compound, case, theory, remark, result
cluster of 6 Mo atoms on the clean (100) surface of distorted cubic TaN, "best structure from the search, no reaction with the substrate", PBEsol, "the same calculation in r2SCAN+rVV10 missed its lab check; rests on an intact structure that is metastable against reacting with the surface; a soft, vacancy-free slab, unlike the real crystal", "energy gain per atom on clustering of isolated adatoms (positive if clustering is favorable) 1.64 eV; dissociation energy for loss of one atom as an isolated adatom 1.99 eV; excess energy per atom relative to the bulk metal 1.59 eV; average binding energy per atom of the supported cluster, free-atom reference (positive = bound) 5.53 eV; binding energy relative to separate adsorbed clusters of 4 and 2 atoms (positive if bound) 1.91 eV; binding energy relative to separate adsorbed clusters of 3 and 3 atoms (positive if bound) 2.84 eV"
ruthenium cluster (n = 6) on a bare ZrN(100) substrate, "best structure from the search, no reaction with the substrate", PBEsol, the same calculation in r2SCAN+rVV10 missed its lab check, "energy gain per atom on clustering of isolated adatoms (positive if clustering is favorable) 0.79 eV; dissociation energy for loss of one atom as an isolated adatom 0.64 eV; excess energy per atom relative to the bulk metal 1.61 eV; average binding energy per atom of the supported cluster, free-atom reference (positive = bound) 6.15 eV; binding energy relative to separate adsorbed clusters of 4 and 2 atoms (positive if bound) 1.86 eV; binding energy relative to separate adsorbed clusters of 3 and 3 atoms (positive if bound) 1.46 eV"
Ta 6-atom cluster supported on TiN(111) with a complete O layer occupying the next layer of N sites, "best structure from the search, no reaction with the substrate", r²SCAN+rVV10, "this method missed its lab check; a larger cell may hold a lower, longer shape; rests on an intact structure that is metastable against reacting with the surface; an idealized termination", "energy gain per atom on clustering of isolated adatoms (positive if clustering is favorable) 0.29 eV; dissociation energy for loss of one atom as an isolated adatom 1.15 eV; excess energy per atom relative to the bulk metal 2.18 eV; average binding energy per atom of the supported cluster, free-atom reference (positive = bound) 6.12 eV; binding energy relative to separate adsorbed clusters of 3 and 3 atoms (positive if bound) 3.49 eV"
a 6-atom W cluster on Ta(110), "lowest form found, unreacted with the surface", PBEsol, the same calculation in r2SCAN+rVV10 missed its lab check, "energy gain per atom on clustering of isolated adatoms (positive if clustering is favorable) 0.81 eV; dissociation energy for loss of one atom as an isolated adatom 1.32 eV; excess energy per atom relative to the bulk metal 1.09 eV; average binding energy per atom of the supported cluster, free-atom reference (positive = bound) 8.05 eV; binding energy relative to separate adsorbed clusters of 4 and 2 atoms (positive if bound) 1.51 eV; binding energy relative to separate adsorbed clusters of 3 and 3 atoms (positive if bound) 1.81 eV"
Pd6 cluster adsorbed on clean alpha-Al2O3(0001), "best structure from the search, no reaction with the substrate", rev-vdW-DF2, the same calculation in r2SCAN+rVV10 missed its lab check, "energy gain per atom on clustering of isolated adatoms (positive if clustering is favorable) 1.03 eV; dissociation energy for loss of one atom as an isolated adatom 1.49 eV; excess energy per atom relative to the bulk metal 1.38 eV; average binding energy per atom of the supported cluster, free-atom reference (positive = bound) 2.64 eV; binding energy relative to separate adsorbed clusters of 4 and 2 atoms (positive if bound) 1.84 eV; binding energy relative to separate adsorbed clusters of 3 and 3 atoms (positive if bound) 2.56 eV"
a 4-atom Ir cluster on monolayer WSe2, "lowest form found, unreacted with the surface", r²SCAN+rVV10, this method missed its lab check, "energy gain per atom on clustering of isolated adatoms (positive if clustering is favorable) 1.55 eV; dissociation energy for loss of one atom as an isolated adatom 2.47 eV; excess energy per atom relative to the bulk metal 3.49 eV; average binding energy per atom of the supported cluster, free-atom reference (positive = bound) 4.08 eV"
"2-atom Ag nanocluster on the CH3-capped Si(111) surface, one CH3 per top Si atom", "best structure from the search, no reaction with the substrate", HSE06+D3(BJ)//r²SCAN+rVV10, the same calculation in r2SCAN+rVV10 missed its lab check; may include a change of the surface itself, "energy gain per atom on clustering of isolated adatoms (positive if clustering is favorable) 0.76 eV; dissociation energy for loss of one atom as an isolated adatom 1.51 eV; average binding energy per atom of the supported cluster, free-atom reference (positive = bound) 1.00 eV"
"molybdenum cluster containing 2 atoms, supported on rhodium(111)", "best structure from the search, no reaction with the substrate", r²SCAN+rVV10, this method missed its lab check; the slab's magnetism may be an artefact, "energy gain per atom on clustering of isolated adatoms (positive if clustering is favorable) 0.01 eV; dissociation energy for loss of one atom as an isolated adatom 0.02 eV; excess energy per atom relative to the bulk metal 1.45 eV; average binding energy per atom of the supported cluster, free-atom reference (positive = bound) 4.53 eV"
a 6-atom Rh cluster on bare AlN(10-10), "lowest form found, unreacted with the surface", HSE06+D3(BJ)//r²SCAN+rVV10, "the same calculation in r2SCAN+rVV10 missed its lab check; a larger cell may hold a lower, longer shape; the flat form isn't level", "energy gain per atom on clustering of isolated adatoms (positive if clustering is favorable) 0.65 eV; average binding energy per atom of the supported cluster, free-atom reference (positive = bound) 3.84 eV; binding energy relative to separate adsorbed clusters of 4 and 2 atoms (positive if bound) 1.22 eV"
copper cluster (n = 5) on a bare TiC(100) substrate, "best structure from the search, no reaction with the substrate", r²SCAN+rVV10, this method missed its lab check, "energy gain per atom on clustering of isolated adatoms (positive if clustering is favorable) 0.73 eV; dissociation energy for loss of one atom as an isolated adatom 0.69 eV; excess energy per atom relative to the bulk metal 0.79 eV; average binding energy per atom of the supported cluster, free-atom reference (positive = bound) 3.35 eV; binding energy relative to separate adsorbed clusters of 3 and 2 atoms (positive if bound) 1.09 eV"
"cobalt cluster containing 4 atoms, supported on silver(111)", "best structure from the search, no reaction with the substrate", r²SCAN+rVV10, this method missed its lab check, "energy gain per atom on clustering of isolated adatoms (positive if clustering is favorable) 0.60 eV; dissociation energy for loss of one atom as an isolated adatom 1.03 eV; average binding energy per atom of the supported cluster, free-atom reference (positive = bound) 3.21 eV; binding energy relative to separate adsorbed clusters of 2 and 2 atoms (positive if bound) 1.52 eV"
Ti_5 cluster on 1L-MoS2, "best structure from the search, no reaction with the substrate", rev-vdW-DF2, the same calculation in r2SCAN+rVV10 missed its lab check; rests on an intact structure that is metastable against reacting with the surface, "energy gain per atom on clustering of isolated adatoms (positive if clustering is favorable) 1.34 eV; dissociation energy for loss of one atom as an isolated adatom 1.78 eV; excess energy per atom relative to the bulk metal 1.32 eV; average binding energy per atom of the supported cluster, free-atom reference (positive = bound) 4.06 eV; binding energy relative to separate adsorbed clusters of 3 and 2 atoms (positive if bound) 1.29 eV"
Mn_6/m-HfO2(-111) (clean surface), "best structure from the search, no reaction with the substrate", PBEsol, the same calculation in r2SCAN+rVV10 missed its lab check; rests on an intact structure that is metastable against reacting with the surface; the program warned about an electronic state; a cluster changed between flat and heaped in this method; the flat form isn't level, energy gain per atom on clustering of isolated adatoms (positive if clustering is favorable) 1.23 eV; dissociation energy for loss of one atom as an isolated adatom 1.86 eV
Mo_2/1T-PtSe2 (monolayer), "best structure from the search, no reaction with the substrate", rev-vdW-DF2, the same calculation in r2SCAN+rVV10 missed its lab check; rests on an intact structure that is metastable against reacting with the surface, "energy gain per atom on clustering of isolated adatoms (positive if clustering is favorable) 0.93 eV; dissociation energy for loss of one atom as an isolated adatom 1.86 eV; excess energy per atom relative to the bulk metal 3.51 eV; average binding energy per atom of the supported cluster, free-atom reference (positive = bound) 3.25 eV"
"iridium cluster containing 5 atoms, supported on copper(111)", "best structure from the search, no reaction with the substrate", r²SCAN+rVV10, "this method missed its lab check; a larger cell may hold a lower, longer shape; the program warned about an electronic state", "energy gain per atom on clustering of isolated adatoms (positive if clustering is favorable) 1.59 eV; dissociation energy for loss of one atom as an isolated adatom 1.88 eV; excess energy per atom relative to the bulk metal 1.79 eV; average binding energy per atom of the supported cluster, free-atom reference (positive = bound) 5.78 eV; binding energy relative to separate adsorbed clusters of 3 and 2 atoms (positive if bound) 2.77 eV"
adsorbed Ir cluster of 2 atoms on alpha-cristobalite SiO2 (101) having 4.9 Si-CH3 terminations per nm², "best structure from the search, no reaction with the substrate", HSE06+D3(BJ)//r²SCAN+rVV10, the same calculation in r2SCAN+rVV10 missed its lab check; rests on an intact structure that is metastable against reacting with the surface, "energy gain per atom on clustering of isolated adatoms (positive if clustering is favorable) 1.74 eV; dissociation energy for loss of one atom as an isolated adatom 3.48 eV; average binding energy per atom of the supported cluster, free-atom reference (positive = bound) 2.31 eV"
Cu_5/1T-SnS2 (monolayer), "best structure from the search, no reaction with the substrate", rev-vdW-DF2, the same calculation in r2SCAN+rVV10 missed its lab check; rests on an intact structure that is metastable against reacting with the surface, "energy gain per atom on clustering of isolated adatoms (positive if clustering is favorable) -0.25 eV; dissociation energy for loss of one atom as an isolated adatom 0.19 eV; excess energy per atom relative to the bulk metal 0.92 eV; average binding energy per atom of the supported cluster, free-atom reference (positive = bound) 2.68 eV"
a 2-atom Sn cluster on Mo(110), "lowest form found, unreacted with the surface", RPBE, the same calculation in r2SCAN+rVV10 missed its lab check, "energy gain per atom on clustering of isolated adatoms (positive if clustering is favorable) 0.08 eV; dissociation energy for loss of one atom as an isolated adatom 0.15 eV; average binding energy per atom of the supported cluster, free-atom reference (positive = bound) 3.94 eV"
Cu_5 cluster on the clean wurtzite ZnO(10-10) surface, "best structure from the search, no reaction with the substrate", r²SCAN+rVV10, this method missed its lab check, "energy gain per atom on clustering of isolated adatoms (positive if clustering is favorable) 0.88 eV; dissociation energy for loss of one atom as an isolated adatom 1.16 eV; excess energy per atom relative to the bulk metal 1.16 eV; average binding energy per atom of the supported cluster, free-atom reference (positive = bound) 2.98 eV; binding energy relative to separate adsorbed clusters of 3 and 2 atoms (positive if bound) 1.11 eV"
"aluminum cluster containing 4 atoms, supported on ruthenium(0001)", "best structure from the search, no reaction with the substrate", PBEsol, "the same calculation in r2SCAN+rVV10 missed its lab check; a larger cell may hold a lower, longer shape", "energy gain per atom on clustering of isolated adatoms (positive if clustering is favorable) 0.17 eV; dissociation energy for loss of one atom as an isolated adatom 0.15 eV; excess energy per atom relative to the bulk metal -0.86 eV; average binding energy per atom of the supported cluster, free-atom reference (positive = bound) 4.67 eV; binding energy relative to separate adsorbed clusters of 2 and 2 atoms (positive if bound) 0.65 eV"
Bi_5 supported on single-layer h-BN, "best structure from the search, no reaction with the substrate", r²SCAN+rVV10, this method missed its lab check, "energy gain per atom on clustering of isolated adatoms (positive if clustering is favorable) 1.78 eV; dissociation energy for loss of one atom as an isolated adatom 1.25 eV; average binding energy per atom of the supported cluster, free-atom reference (positive = bound) 1.96 eV; binding energy relative to separate adsorbed clusters of 3 and 2 atoms (positive if bound) 2.31 eV"
"molybdenum cluster containing 4 atoms, supported on aluminum(111)", "best structure from the search, no reaction with the substrate", RPBE, the same calculation in r2SCAN+rVV10 missed its lab check; rests on an intact structure that is metastable against reacting with the surface, "energy gain per atom on clustering of isolated adatoms (positive if clustering is favorable) 1.31 eV; dissociation energy for loss of one atom as an isolated adatom 1.58 eV; excess energy per atom relative to the bulk metal 1.69 eV; average binding energy per atom of the supported cluster, free-atom reference (positive = bound) 3.97 eV; binding energy relative to separate adsorbed clusters of 2 and 2 atoms (positive if bound) 1.63 eV"
cluster of 3 copper atoms on adsorbate-free CoSi2(111) whose surface is a Si-Co-Si trilayer, "best structure from the search, no reaction with the substrate", r²SCAN+rVV10, this method missed its lab check, "energy gain per atom on clustering of isolated adatoms (positive if clustering is favorable) -0.50 eV; excess energy per atom relative to the bulk metal -0.15 eV; average binding energy per atom of the supported cluster, free-atom reference (positive = bound) 4.29 eV"
Rh_2 cluster on graphene, "best structure from the search, no reaction with the substrate", PBEsol, the same calculation in r2SCAN+rVV10 missed its lab check, "energy gain per atom on clustering of isolated adatoms (positive if clustering is favorable) 0.57 eV; dissociation energy for loss of one atom as an isolated adatom 1.13 eV; excess energy per atom relative to the bulk metal 3.77 eV; average binding energy per atom of the supported cluster, free-atom reference (positive = bound) 2.91 eV"
Ag_6 cluster on 1L-WS2, "best structure from the search, no reaction with the substrate", r²SCAN+rVV10, this method missed its lab check, "energy gain per atom on clustering of isolated adatoms (positive if clustering is favorable) 1.22 eV; excess energy per atom relative to the bulk metal 1.25 eV; average binding energy per atom of the supported cluster, free-atom reference (positive = bound) 1.92 eV; binding energy relative to separate adsorbed clusters of 4 and 2 atoms (positive if bound) 2.32 eV; binding energy relative to separate adsorbed clusters of 3 and 3 atoms (positive if bound) 2.63 eV"
supported cluster of 6 rhodium atoms on bare β-Si3N4(0001), "best structure from the search, no reaction with the substrate", rev-vdW-DF2, "the same calculation in r2SCAN+rVV10 missed its lab check; a larger cell may hold a lower, longer shape; rests on an intact structure that is metastable against reacting with the surface; the surface is metastable, as it has a lower form", "energy gain per atom on clustering of isolated adatoms (positive if clustering is favorable) 0.12 eV; excess energy per atom relative to the bulk metal 0.66 eV; average binding energy per atom of the supported cluster, free-atom reference (positive = bound) 5.45 eV; binding energy relative to separate adsorbed clusters of 4 and 2 atoms (positive if bound) -0.14 eV; binding energy relative to separate adsorbed clusters of 3 and 3 atoms (positive if bound) -0.75 eV"
5-atom Cu cluster on clean W2N(001) in the tetragonal β-Mo2N structure type, "best structure from the search, no reaction with the substrate", PBEsol, "the same calculation in r2SCAN+rVV10 missed its lab check; a much lower form may have been missed; the surface is metastable, as it has a lower form", "energy gain per atom on clustering of isolated adatoms (positive if clustering is favorable) 0.06 eV; dissociation energy for loss of one atom as an isolated adatom 0.32 eV; excess energy per atom relative to the bulk metal 0.10 eV; average binding energy per atom of the supported cluster, free-atom reference (positive = bound) 3.98 eV; binding energy relative to separate adsorbed clusters of 3 and 2 atoms (positive if bound) 1.19 eV"
a 2-atom Pt cluster on Pt(111), "lowest form found, unreacted with the surface", PBEsol, the same calculation in r2SCAN+rVV10 missed its lab check, energy gain per atom on clustering of isolated adatoms (positive if clustering is favorable) 0.21 eV; dissociation energy for loss of one atom as an isolated adatom 0.43 eV; excess energy per atom relative to the bulk metal 1.21 eV
"iron cluster containing 3 atoms, supported on tungsten(110)", "best structure from the search, no reaction with the substrate", r²SCAN+rVV10, this method missed its lab check, "energy gain per atom on clustering of isolated adatoms (positive if clustering is favorable) 0.17 eV; dissociation energy for loss of one atom as an isolated adatom 0.30 eV; excess energy per atom relative to the bulk metal 0.21 eV; average binding energy per atom of the supported cluster, free-atom reference (positive = bound) 4.68 eV"